a-SiO₂ with an OH site density of 4.1 sites/nm², pentanenitrile adsorbed, 1.45 nm² supercell, gas pressure 10 Pa; transition-state theory on optB88-vdW//r²SCAN+rVV10 (remark: not checked against measurements; one patch of a glass that a learned potential made; the slab has a lower form); log10(equilibrium coverage) of the molecularly adsorbed species at 250 °C, as a fraction of sites and with reactions neglected: -0.8